Computed values

reaction Ru(dmbd)* + O* → Ru* + CH3C(CH2)C(CH3)CH2O* on Ru(10-15), dmbd: 2,3-dimethylbutadiene; harmonic transition-state theory on r²SCAN+rVV10//rev-vdW-DF2 (remark: the same calculation in rev-vdW-DF2 missed its lab check on barriers; the saddle is only one stage's, and another may be higher; DFT didn't follow the whole path); log10 of the forward rate constant in site⁻¹ s⁻¹ at 200 °C and unit coverages -14.2; log10 of the forward rate constant in site⁻¹ s⁻¹ at 300 °C and unit coverages -9.4; log10 of the forward rate constant in site⁻¹ s⁻¹ at 400 °C and unit coverages -6.0; log10 of the reverse rate coefficient in s⁻¹ per surface site at 300 °C, for unit coverages of the reacting species 2.2